First-principles data

| Formula | Space group | Functional | Remark | Result |
|---|---|---|---|---|
| PON9 | P21/c | r2SCAN+rVV10 | - | nearest-neighbour N–N distance 1.12 Å; nearest-neighbour P–O distance 1.47 Å |
| KGdP2O7 | C2 | HSE06 | - | calculated band-gap energy 7.23 eV |
| Cu2NiTi3S8 | R-3m | r2SCAN | - | average volume per atom 17.5 Å^3/atom |
| K2OsBr2Cl4 | C2/m | r2SCAN+rVV10 shifted to the HSE06 gap | - | calculated E_onset − Eg 0.09 eV; optical absorption edge at 10 μm⁻¹ (direct transitions only) 1.68 eV; direct absorption coefficient at 589 nm 1.5 per μm; limiting efficiency of a 0.5-micrometre-thick solar cell based on the direct absorption spectrum 22.7 % |
| SnGe3 | P-4m2 | r2SCAN | - | plasma frequency 0.66 eV; root-mean-square Fermi velocity 4.25 ×10⁵ m/s; figure of merit ρ0λ 529 ×10⁻¹⁶ Ω m²; minimum plasma energy ħω_p 0.63 eV; ħω_p (max) 0.67 eV; resistivity–mean free path product along the best axis 524 ×10⁻¹⁶ Ω m² |
| Cs3KCd2F9 | P-3m1 | r2SCAN | - | K0 44 GPa |
| Tl2AgF8 | C2/m | r2SCAN | - | effective mass of electrons 2.30 m_0 |
| BaAu2Si2 | Fddd | r2SCAN | - | volume-specific absorption cross-section σ_abs/V of a small sphere in H₂O (400–700 nm) 17 μm²/μm³; volume-specific absorption cross-section σ_abs/V of a small sphere in H₂O (700–1350 nm) 6.5 μm²/μm³ |
| FeNi6As | P4/mmm | r2SCAN | - | ΔEf -0.12 eV atom⁻¹ |
| Ca2Cu4Ga3 | Cmce | r2SCAN | - | plasma frequency 4.66 eV; root-mean-square Fermi velocity 6.26 ×10⁵ m/s; figure of merit ρ0λ 15.0 ×10⁻¹⁶ Ω m²; minimum plasma energy ħω_p 4.60 eV; ħω_p (max) 4.75 eV; resistivity–mean free path product along the best axis 14.5 ×10⁻¹⁶ Ω m² |
| calcium metaborate(I) | - | r2SCAN | - | m*h,b 1.7 m_0; hole effective mass along the a axis 3.4 m_0; hole effective mass along c 7.4 m_0 |
| CaAg2As2 | I4/mmm | r2SCAN | - | nearest-neighbour As–As distance 2.54 Å; nearest-neighbour Ag–As distance 2.71 Å; nearest-neighbour Ca–As distance 3.24 Å |
| HfTa2Nb3 | P4/mmm | r2SCAN | - | plasma frequency 6.39 eV; root-mean-square Fermi velocity 4.21 ×10⁵ m/s; figure of merit ρ0λ 5.56 ×10⁻¹⁶ Ω m²; minimum plasma energy ħω_p 4.71 eV; ħω_p (max) 7.08 eV; resistivity–mean free path product along the best axis 4.57 ×10⁻¹⁶ Ω m² |
| Tl2AtBr | R-3m | r2SCAN+rVV10 | - | ⟨V_Bader⟩(Tl) 33.4 Å³; ⟨V_Bader⟩(At) 53.2 Å³; ⟨V_Bader⟩(Br) 38.7 Å³ |
| gamma-TiCu | P4/nmm | r2SCAN | - | DOS(EF) 0.58 per eV per atom |
| ZrGa2Al6 | C2/m | r2SCAN | - | main component Vzz of the EFG tensor at Zr -4.95 ×10²¹ V/m²; EFG asymmetry (Zr) 0.15; absolute value of the nuclear quadrupole coupling constant of zirconium 21.1 MHz; highest-frequency Zr NQR line 6.30 MHz; main component Vzz of the EFG tensor at Ga 6.20 ×10²¹ V/m²; EFG asymmetry (Ga) 0.29 |
| PmCuMgSe3 | P21/m | HSE06 | 4f levels left out | calculated min. direct gap 1.50 eV |
| HfV4Mn5 | P4/mmm | r2SCAN | - | magnitude of ms(Hf) with SOC 0.57 μ_B; magnitude of ms(V) with SOC 2.05 μ_B; total spin magnetization with SOC 3.47 μB per formula unit |
| CaAg2 | Imma | r2SCAN | - | (ρλ)_max (worst transport axis) 20.5 ×10⁻¹⁶ Ω m² |
| Ca5Co3Si4O16 | P-1 | r2SCAN+U | - | Weiss constant θ 4.7 K |
| Sr2MgPd4Bi3 | P-4m2 | r2SCAN+rVV10 | - | (ρλ)_max (worst transport axis) 34.9 ×10⁻¹⁶ Ω m² |
| Nb6SI9 | P-1 | r2SCAN+rVV10 | - | total magnetic moment per atom 0.00 Bohr magnetons per atom |
| CaNiF4 | C2/c | r2SCAN+U | - | total magnetic moment per atom 0.33 Bohr magnetons per atom |
| Ag2Zn3Al | C2/c | r2SCAN | - | unscreened Drude plasma frequency ħω_p 7.30 eV; minimum Drude plasma frequency over polarization directions 6.84 eV; lowest plasmon energy ħω_pl 11.26 eV; localized surface plasmon resonance quality factor −ε1/ε2 at 633 nm 1.4; percentage of solar radiation absorbed by an opaque slab 19 %; fraction of daylight transmitted by a 10-nm-thick film 19 % |
| CsRbBeF4 | P21/m | r2SCAN | - | number of electrons in occupied 5p states per Cs atom 5.9; centroid of the occupied Cs 5p PDOS (E_VBM = 0) -4.59 eV; number of electrons in occupied 4p states per Rb atom 5.9; centroid of the occupied Rb 4p PDOS (E_VBM = 0) -6.89 eV; number of electrons in occupied 2p states per F atom 5.7; centroid of the occupied F 2p PDOS (E_VBM = 0) -1.11 eV |
| potassium ditungstate | P21/c | r2SCAN | - | 46 component of the elastic stiffness tensor in Voigt notation -1.0 GPa |
| ZrNi2Ge2 | P4/nmm | r2SCAN | - | optical reflectivity R at 450 nm 50 %; optical reflectivity R at 550 nm 49 %; optical reflectivity R at 633 nm 52 %; optical reflectivity R at 650 nm 52 % |
| AgIrS2 | R-3m | r2SCAN | - | average volume per atom 19.6 Å^3/atom |
| Ca2Zn2Sb3 | C2/m | r2SCAN+rVV10 | - | b-axis electron effective mass 0.14 m_0; effective electron mass at 20° to the ab-plane normal 0.43 m_0; effective electron mass at 20° to the a direction 1.1 m_0 |
| Sr3Cu4Sn4 | Immm | r2SCAN | - | electronic density of states N(EF) with SO coupling 0.39 per eV per atom |
| Zr3PdPt2ZnIn2 | Amm2 | r2SCAN | - | number of electrons in occupied 4d states per Zr atom 3.0; occupied Zr 4d band center relative to the Fermi level -2.51 eV; number of electrons in occupied 4d states per Pd atom 9.3; occupied Pd 4d band center relative to the Fermi level -3.62 eV; number of electrons in occupied 5d states per Pt atom 8.9; occupied Pt 5d band center relative to the Fermi level -4.01 eV |
| SrPd2ZnGa | I-4m2 | r2SCAN | - | nearest-neighbour Pd–Ga distance 2.53 Å; nearest-neighbour Pd–Zn distance 2.53 Å; nearest-neighbour Sr–Pd distance 3.35 Å |